Computed values

crystal  symmetry  case  theory  remark  result
Sc₂CdSe₄  P4̄2m  -  PBE  -  orientationally averaged electronic relative permittivity εr,∞ 6.061; polarization-averaged long-wavelength refractive index 2.462
MoWN₂(100) surface  Pnnm  9.8 Å slab  LDA  -  average nearest-neighbour interatomic distance 2.098 Å; extent of the slab's atomic coordinates along the surface normal 8.549 Å; minimum interatomic distance 2.061 Å
NbTiHfN₃(110) surface  I4mm  6.6 Å slab  PBEsol  -  electron work function 2.68 eV
Ti₂N₂O  Cc  -  PBE  doubtful  orientationally averaged effective hole mass (harmonic average) 1.219 m_e
ZnMg₄O₅(010) surface  Immm  4.2 Å slab  LDA  -  IP 5.28 eV
InTe(101) surface  I4/mcm  5.4 Å slab  PBEsol  -  average nearest-neighbour interatomic distance 2.880 Å; extent of the slab's atomic coordinates along the surface normal 3.494 Å; minimum interatomic distance 2.795 Å
Ge₃N₄  I4̄3d  Bi dopant on a Ge site, on 1 of 12 sublattice sites  SCAN  -  largest local spin magnetic moment μ_spin 0.147 μB
ZnMgO₂  Pmc2₁  -  PBEsol  -  lattice parameter along the a axis 3.270 Å; b-axis lattice constant 5.609 Å; unit cell dimension c 5.158 Å; density ρ 4.271 g cm⁻³; average nearest-neighbour interatomic distance 1.967 Å; minimum interatomic distance 1.963 Å